With r2SCAN, we obtain for Na₂AuSb [Cmcm] a Bader charge of Au of -0.71 e.